[DFT-r2SCAN] rhombohedral La₃Ni₂Zn₇ (R-3m, #166): DOS at E_F = 0.46 per eV per atom
[DFT-r2SCAN] orthorhombic Sc₆RuIr₅ (Cmmm, #65): DOS at E_F = 0.22 per eV per atom
[DFT-r2SCAN] monoclinic RaMg₃Pb₂ (C2/m, #12): DOS at E_F = 0.25 per eV per atom
[DFT-r2SCAN] monoclinic Ni₄RhCu₃ (P2/c, #13): DOS at E_F = 0.84 per eV per atom
[DFT-r2SCAN] tetragonal Mg₄Ag₃Al (P4/mmm, #123): DOS at E_F = 0.28 per eV per atom
[DFT-r2SCAN] orthorhombic Y₂NiAuAl₄ (Amm2, #38): DOS at E_F = 0.22 per eV per atom
[DFT-r2SCAN] tetragonal Mg₂HfIn (P4/mmm, #123): DOS at E_F = 0.40 per eV per atom
[r²SCAN+rVV10] tetragonal Ba₄Sb₂F (I4/mmm, #139): DOS at E_F = 0.73 per eV per atom
[DFT-r2SCAN] ScFeGe (P4/nmm): DOS at E_F = 0.53 per eV per atom
[r²SCAN+rVV10] orthorhombic Y₅Bi₄Te (Immm, #71): DOS at E_F = 0.23 per eV per atom
[DFT-r2SCAN] tetragonal Y₂Ru₅InSi₂ (P4/mbm, #127): DOS at E_F = 0.54 per eV per atom
[DFT-r2SCAN] orthorhombic In₄Ga₅Bi (Pmmn, #59): DOS at E_F = 0.36 per eV per atom